Calculated properties

Crystal & Space group & Case & Method & Remark & Result & expt. \\
\hline
Cu2HfSSe2 & C2/m & (001) surface, 19.9 Å film & HISS & - & calculated bandgap energy 1.77 eV & - \\
monoclinic Ni6Sn7Bi & Pm & - & DFT-LDA & - & electronic DOS in a window of about ±0.4 eV centered on the Fermi energy 0.467 states/eV per atom & - \\
hexagonal Zr5NiSb3 & P6_3/mcm & Co_{Ni}, dopant: Co, 25% & HSE & - & electronic DOS in a window of about ±0.4 eV centered on the Fermi energy 0.484 states/eV per atom & - \\
trigonal Rb3NaRu2O8 & P-3m1 & Cl_{O} (2-fold site), substituted fraction x = 1/24 & HSE & doubtful & calculated largest gap near EF 2.352 eV; calculated ε(lowest unoccupied) − ε(highest occupied) 2.352 eV & - \\
monoclinic SrP4 & P2_1/c & neutral P_{i}, calculated in a cell of 30 atoms & HSE & - & calculated largest gap near EF 0.606 eV; calculated ε(lowest unoccupied) − ε(highest occupied) 0.111 eV; total spin magnetic moment of the cell 1 μ_B; maximum site-projected spin moment 0.187 μ_B & - \\
orthorhombic Ca2Rh4AlSi3 & C222 & As_{Si} (4-fold site), substituted fraction x = 1/9 & HSE & - & electronic DOS in a window of about ±0.4 eV centered on the Fermi energy 0.319 states/eV per atom & - \\
(001)-oriented orthorhombic NbNi4 surface & Imma & 12.2 Å thick film & GGA-PBEsol & - & work function Φ 4.90 eV & - \\
triclinic Hf4CN2 & P1 & - & HSE & - & electronic DOS in a window of about ±0.4 eV centered on the Fermi energy 0.233 states/eV per atom & - \\
monoclinic Pb5CdS6 & C2/m & - & DFT-LDA & - & average volume per atom 24.4 A^3/atom & - \\
ZrBrCl & - & neutral Br_{Cl} in a sheet, calculated in a cell of 36 atoms & SG4 & - & ionization potential (IP) 4.21 eV & - \\
(10-10)-oriented hexagonal YbCuBi surface & P6_3mc & 4.0 Å thick film & HSE & - & calculated bandgap energy 0.77 eV & - \\
monoclinic LiAuHg4In2S8 & Pm & - & HSE & doubtful: the cell and its end members may not have kept one structure & alloy formation enthalpy from the Pmn21 parent compounds LiHg2InS4 and AuHg2InS4 1.250 meV atom⁻¹ & - \\
cubic RhAg7 & Fm-3m & neutral Ag_{Rh}, calculated in a cell of 32 atoms & HSE & - & electronic DOS in a window of about ±0.4 eV centered on the Fermi energy 0.250 states/eV per atom & - \\
rhombohedral Y4Zn3Sn & R-3m & Er_{Y} (next to 1 Sn, 6 Y and 7 Zn), substituted fraction x = 1/16 & GGA-PBEsol & - & substitution energy E_sub -0.06 eV & - \\
trigonal Ba3TaNbCrO9 & P3m1 & - & r2SCAN+rVV10 & - & average volume per atom 13.2 A^3/atom & - \\
(001)-oriented orthorhombic HfAuIn surface & Cmcm & 6.8 Å thick film & r2SCAN+SOC & - & work function Φ 3.75 eV & - \\
Nb2VMo & Fm-3m & (110) surface, 6.7 Å film & SevenNet-0 (machine-learned potential) & - & E_surf 2.67 J m⁻² & - \\
rock-salt indium monoarsenide & - & Se_{As}, substituted fraction x = 1/16 & r²SCAN & - & a 5.691 angstrom; ⟨dNN⟩ (dopant site, 6-fold coordination) 2.889 angstrom; relative change in mean atomic volume 0.362 % & - \\
orthorhombic LaBiAl2O6 & Imm2 & Ti_{Bi}, substituted fraction x = 1/4 & DFT-LDA & doubtful & calculated largest gap near EF 2.594 eV & - \\
Cs2NpBr6 & Fm-3m & (111) surface, 12.7 Å film & PBEsol+SOC & - & ionization potential (IP) 4.89 eV & - \\
(010)-oriented monoclinic Ba2CaIn2Sb4 surface & C2/m & 10.2 Å thick film & HSE & doubtful: it includes the strain energy of another functional's geometry & E_surf 0.53 J m⁻² & - \\
(100)-oriented orthorhombic RbAuSe surface & Cmcm & 10.1 Å thick film & HSE & - & electron affinity χ 2.18 eV & - \\
AlN & Fm-3m & Ag substituting for Al, 1 in 27 & PBEsol+SOC & doubtful: the moment doesn't fit the electron count, so bands are partly filled on this k-mesh & total spin magnetic moment of the cell 1.438 μ_B; maximum site-projected spin moment 0.442 μ_B; maximum absolute site-resolved orbital moment m_orb 0.045 μ_B & - \\
tetragonal SrAgAlGa5 & P4mm & - & r²SCAN & - & average volume per atom 20.4 A^3/atom & - \\
orthorhombic TiTaW14 & Cmmm & neutral Vac_{W} (site 3 of 6), 32-atom host supercell, chemical potentials taken from the elemental phases & SevenNet-l3i5 (machine-learned potential) & - & E_f 3.25 eV & - \\
hexagonal Mn (elemental manganese) & P6_3/mmc & (0001) surface plane, 5.9 Å thick film & r²SCAN & - & work function Φ 5.19 eV & Mn (α, I-43m): work function = 3.83 eV \\
NiB & Pnma & - & GGA-PBEsol & - & electronic DOS in a window of about ±0.2 eV centered on the Fermi energy 0.400 states/eV per atom & - \\
triclinic LuGaB2O5N & P1 & near configuration & GGA-PBEsol & - & total spin magnetic moment of the cell 2 μ_B; maximum site-projected spin moment 0.528 μ_B; E_int of the pair (< 0 for attraction) -0.236 eV & - \\
(010)-oriented orthorhombic KSr2RuO5 surface & Immm & 6.1 Å thick film & HSE & not the ground state & ionization potential (IP) 5.22 eV & - \\
Bi4Sb2S2Te7 & - & two-dimensional crystal & PBEsol+D3(BJ) & - & calculated largest gap near EF 0.694 eV; calculated ε(lowest unoccupied) − ε(highest occupied) 0.694 eV & - \\
PtAg2Cu3 & Pmmm & (110) surface, 4.4 Å film & rMS-RPBEl & doubtful & electronic DOS in a window of about ±0.2 eV centered on the Fermi energy 0.343 states/eV per atom & - \\
triclinic Cr2Ta2C3 & P-1 & W_{Ta}, substituted fraction x = 1/10 & GGA-PBEsol & - & substitution energy E_sub 1.45 eV & - \\